Simulation summary

With rSCAN, we obtain for Ta2CuAl5 (P4/mmm) a calculated energy gap of 0.00 eV.
With r2SCAN+rVV10, we obtain for RbGeP (R3m) a calculated energy gap of 0.89 eV.